formula & symmetry & functional & result & measured \\
\hline
CsCuTeO$_3$ & P2$_1$/m, No. 11 & r²SCAN & density 4.86 g/cm³; energy above competing phases 34 meV/atom; cohesive energy 3.75 eV/atom & - \\
LiGaH$_4$ & I$\bar{4}$2m, No. 121 & GGA-PBEsol & density 2.27 g/cm³ & - \\
NaAsF$_6$ & P312, No. 149 & r²SCAN & density 3.30 g/cm³; energy above competing phases -181 meV/atom; cohesive energy 3.73 eV/atom & - \\
Hg$_2$MoO$_4$ & Cmcm, No. 63 & r²SCAN & density 6.86 g/cm³; energy above competing phases 11 meV/atom; cohesive energy 3.93 eV/atom & - \\
RhSbTe & P2$_1$3, No. 198 & r²SCAN & density 8.73 g/cm³; energy above competing phases -59 meV/atom; cohesive energy 3.97 eV/atom & RhSbTe (pyrite type): density 8.96 g/cm³ (298 K, X-ray density) \\
Cs$_2$NaAl$_3$F$_{12}$ & R$\bar{3}$m, No. 166 & r2SCAN+rVV10 & density 3.90 g/cm³; energy above competing phases -28 meV/atom; cohesive energy 5.07 eV/atom & - \\
BeF$_2$ & I$\bar{4}$3m, No. 217 & r2SCAN+rVV10 & density 1.70 g/cm³; energy above competing phases 31 meV/atom; cohesive energy 5.38 eV/atom & BeF2 (amorphous): density 1.986 g/cm³ (298 K); BeF2 (phase not stated): cohesive energy 1502 kJ/mol, or 5.189 eV per atom (atomization energy of the solid, per formula unit) \\
NiIrBe2 & Fm-3m & r²SCAN & density 11.42 g/cm³; energy above competing phases -72 meV/atom; cohesive energy 5.44 eV/atom; states at Fermi level 0.24 per eV per atom & - \\
Tl$_2$MgHfS$_4$ & I$\bar{4}$2m, No. 121 & r2SCAN+rVV10 & density 6.13 g/cm³; energy above competing phases 139 meV/atom; cohesive energy 4.36 eV/atom & - \\
RaMo3Te3 & P63/m & r2SCAN+rVV10 & density 7.92 g/cm³; energy above competing phases 48 meV/atom; cohesive energy 4.58 eV/atom & - \\
Hg$_4$HfCl$_6$ & C2/m, No. 12 & r²SCAN & density 5.56 g/cm³; energy above competing phases 17 meV/atom; cohesive energy 2.66 eV/atom & - \\
Ca$_3$La$_2$Pd$_2$ & C2/c, No. 15 & r²SCAN & density 4.65 g/cm³; energy above competing phases 36 meV/atom; cohesive energy 3.65 eV/atom; states at Fermi level 1.06 per eV per atom & - \\
cristobalite-type BAsO$_4$ & - & r²SCAN & density 3.63 g/cm³; energy above competing phases -60 meV/atom; cohesive energy 5.23 eV/atom & density 3.64 g/cm³ (tetragonal, 298 K) \\
LiCoNbSe$_4$ & R3m, No. 160 & r²SCAN & density 5.92 g/cm³; cohesive energy 4.09 eV/atom; states at Fermi level 0.505 per eV per atom & - \\
HgTe$_2$O$_5$ & P2$_1$, No. 4 & r2SCAN+rVV10 & density 7.10 g/cm³; energy above competing phases 78 meV/atom; cohesive energy 3.40 eV/atom & - \\
ScIr$_3$B & Pm$\bar{3}$m, No. 221 & r²SCAN & density 15.05 g/cm³; energy above competing phases 92 meV/atom; cohesive energy 7.02 eV/atom; states at Fermi level 0.42 per eV per atom & - \\
BaO & P63/mmc & r²SCAN & density 6.08 g/cm³; energy above competing phases 11 meV/atom; cohesive energy 5.19 eV/atom & BaO (Fm-3m): density 5.992 g/cm³, cohesive energy 5.0837 eV per atom (0 K) \\
BaZn2Sn2 & P4/nmm & r²SCAN & density 6.56 g/cm³; energy above competing phases -21 meV/atom; cohesive energy 2.77 eV/atom; states at Fermi level 0.25 per eV per atom & density 6.63 g/cm³ (CaBe2Ge2 type, measured density) \\
RbInH$_4$ & I4$_1$/a, No. 88 & r²SCAN & density 3.04 g/cm³; energy above competing phases 33 meV/atom; cohesive energy 2.21 eV/atom & - \\
NaTl-type LiGa & - & r²SCAN & density 4.33 g/cm³; cohesive energy 2.57 eV/atom; states at Fermi level 0.08 per eV per atom & - \\
Sr$_2$PH & R$\bar{3}$m, No. 166 & r2SCAN+rVV10 & density 3.31 g/cm³; energy above competing phases 118 meV/atom; cohesive energy 3.41 eV/atom & - \\
CsZnPO$_4$ & Pnma, No. 62 & r²SCAN & density 4.12 g/cm³; energy above competing phases 15 meV/atom; cohesive energy 4.72 eV/atom & - \\
Li$_8$AlN & P3m1, No. 156 & r²SCAN & density 0.85 g/cm³; energy above competing phases 23 meV/atom; cohesive energy 2.40 eV/atom; states at Fermi level 0.37 per eV per atom & - \\
Ag$_3$AuI$_4$ & P$\bar{4}$3m, No. 215 & r2SCAN+rVV10 & density 6.25 g/cm³; energy above competing phases 74 meV/atom; cohesive energy 2.53 eV/atom & - \\
PbLaSbTe4 & P2/m & r²SCAN & density 6.34 g/cm³; energy above competing phases 113 meV/atom; cohesive energy 3.38 eV/atom & - \\
Nb$_3$Co$_3$Sb$_4$ & I$\bar{4}$3d, No. 220 & r²SCAN & density 9.04 g/cm³; energy above competing phases 253 meV/atom; cohesive energy 4.47 eV/atom & - \\
NbMoO5Cl & Pm & optB86b-vdW & density 3.97 g/cm³; energy above competing phases 45 meV/atom & - \\
TaMo$_4$ & I4/mmm, No. 139 & r²SCAN & density 11.67 g/cm³; energy above competing phases -3 meV/atom; cohesive energy 6.21 eV/atom; states at Fermi level 0.37 per eV per atom & - \\
Nb2VRu3 & Pmma & r2SCAN+rVV10 & density 10.05 g/cm³; cohesive energy 6.70 eV/atom; states at Fermi level 0.68 per eV per atom & - \\
LaMg$_3$Zn$_2$ & P6/mmm, No. 191 & GGA-PBEsol & density 4.33 g/cm³; states at Fermi level 0.49 per eV per atom & - \\
MgBr$_2$ & P$\bar{3}$m1, No. 164 & optB86b-vdW & density 3.82 g/cm³; energy above competing phases -845 meV/atom & density 3.72 g/cm³ (given as specific gravity) \\
LuAgCdSe$_3$ & Imm2, No. 44 & r2SCAN+rVV10 & density 7.65 g/cm³; energy above competing phases 55 meV/atom; cohesive energy 3.96 eV/atom & - \\